DFT results

| Formula | Case | Functional | Remark | Result |
|---|---|---|---|---|
| the reaction CH2CHCHCH2* → CH2CHCCH2* + H* on Ru(10-15) | - | optB88-vdW//rev-vdW-DF2 | the same calculation in rev-vdW-DF2 missed its lab check | energy barrier for the surface reaction from the adsorbed initial state 1.09 eV; apparent activation barrier, referenced to the gas-phase reactant -1.96 eV |
| reaction Mo((CH3)3CN)2(N(CH3)2)2* → Mo(CH3C(CH2)(CH3)N)((CH3)3CN)(N(CH3)2)2* + H* on Si-terminated tetragonal MoSi2(112) | - | rev-vdW-DF2 | this method missed its lab check | energy barrier for the surface reaction from the adsorbed initial state 1.89 eV; apparent activation barrier, referenced to the gas-phase reactant -1.19 eV |
| decomposition of adsorbed CH2C(O)CHNC to adsorbed CH2C(CH)O and adsorbed CN on the Cu(111) surface | - | RPBE//rev-vdW-DF2 | - | energy barrier for the surface reaction from the adsorbed initial state 1.15 eV |
| CCHCHCCHO* dissociation to CCHCHCCO* + H* at the (211) surface of rhodium | - | RPBE//rev-vdW-DF2 | - | energy barrier for the surface reaction from the adsorbed initial state 1.01 eV |
| CH2CH(CH2)O* dissociation to CH2CH(CH)O* + H* at the (211) surface of iridium | - | r2SCAN+rVV10//rev-vdW-DF2 | the same calculation in rev-vdW-DF2 missed its lab check | energy barrier for the surface reaction from the adsorbed initial state 0.61 eV |
| the reaction MoO(NH)Cl2* → MoO(NH)Cl* + Cl* on Mo/N-terminated β-Mo2N(001) | - | RPBE//rev-vdW-DF2 | the program warned about an electronic state | energy barrier for the surface reaction from the adsorbed initial state 0.34 eV |
| splitting of surface-bound C2H5 into surface-bound C2H4 and one hydrogen adatom on the nickel/silicon-terminated (010) face of NiSi (b the shortest axis, c the longest) | - | rev-vdW-DF2 | this method missed its lab check | energy barrier for the surface reaction from the adsorbed initial state 1.30 eV |
| reaction Mo(C6H6)2* → Mo(cyclo[CCHCHCHCHCH])(C6H6)* + H* on Mo(110) precovered with 11.4 H per nm² | 1.75 nm² surface supercell | rev-vdW-DF2 | this method missed its lab check on clean surfaces' barriers; the barrier may be too high, as the path starts above the reactants' lowest state | energy barrier for the surface reaction from the adsorbed initial state 0.76 eV; ΔΔE_TS (covered − clean, each vs. gas phase) 0.44 eV |
| elementary step MoOCl2* + * → MoCl2* + O* on Mo5Si3(110) with Si termination | - | r2SCAN+rVV10//rev-vdW-DF2 | the same calculation in rev-vdW-DF2 missed its lab check | energy barrier for the surface reaction from the adsorbed initial state 0.83 eV |
| the reaction C2H5* → C2H4* + H* on Si-terminated C49-TiSi2(021) (axes a < c < b) | - | optB88-vdW//rev-vdW-DF2 | the same calculation in rev-vdW-DF2 missed its lab check | energy barrier for the surface reaction from the adsorbed initial state 1.63 eV |
| dissociation of BOC(CH3)(CHC(CH3)(O))* into acac* and B* on Ni(111) | acac: acetylacetonate | optB88-vdW//rev-vdW-DF2 | the same calculation in rev-vdW-DF2 missed its lab check | energy barrier for the surface reaction from the adsorbed initial state 1.75 eV |
| CHCHCCCHCH* decomposition to CHCHCCCH* + CH* on an Si-terminated IrSi(011) slab with axes labelled so that b < a < c | - | RPBE//rev-vdW-DF2 | - | energy barrier for the surface reaction from the adsorbed initial state 2.03 eV |